Simulation summary

| compound | space group | case | method | result |
|---|---|---|---|---|
| CO$_{2}$ | Pbcn | at a pressure of 1.5 GPa | HSE06+D3 | calculated band gap 8.44 eV |
| K$_{2}$HfHF$_{5}$ | Amm2 | at a pressure of 16 GPa | HSE06+BSE | binding energy of the lowest direct exciton 1.891 eV; energy of the lowest bright exciton 5.436 eV; onset of strong absorption (10 per μm) 5.253 eV; reflectance at 589 nm 7.263 %; refractive index at 589 nm 1.738 |